When a neutral In vacancy (site 1 of 2) in InGa2PAs2 (space group P3m1) (36-atom cell, from the pure elements) is calculated with r²SCAN, the formation enthalpy is 2.58 eV. We ran r²SCAN on Al substituting for Cd (site 3 of 4) in Cd2SeTe (space group Cm) (1 in 16) and found that its cell length a is 16.54 Å, its lattice constant b is 4.502 Å, its c-axis lattice parameter is 7.732 Å, its average of the 4 shortest interatomic distances from the doping site is 2.570 Å and its atomic volume change ΔΩ/Ω0 is -0.290 %. We ran HSE06 on the (110) surface of Sc2NiAl (space group P4/mmm, No. 123) (11.3-Å-thick slab) and found that its density of electronic states g(E) within roughly 0.2 eV on either side of the Fermi level is 0.601 states/eV per atom. We ran HSE06 on the (010) surface of CuCdGaS3 (space group Cm, No. 8) (7.7-Å-thick slab) and found that its E_surf is 0.37 J m-2. We ran HSE06+D3(BJ) on Sb substituting for Se (site 3 of 3) in TaPtSSe3 (space group P3m1) (1 in 12) and found that its substitution energy E_sub is 0.93 eV. We ran HSE06 on the point defect Sb_S in CdHg2ZnS4 (space group I-42m, No. 121) (1 out of 16) and found that its computed HOMO-LUMO gap is 0.000 eV and its maximum local spin moment is 0.382 μB. We ran r²SCAN on the (100) surface of Mg5In2Ga (space group I4/mmm) (11.1 Å film) and found that its average nearest-neighbor distance is 2.991 Å, its separation of the film's two opposite outermost atomic planes is 9.374 Å and its min. internuclear distance is 2.793 Å. We ran r²SCAN+rVV10 on a nanosheet of lead(II) iodide (space group P3m1, No. 156) (3 ML) and found that its CBM depth below vacuum is 3.74 eV.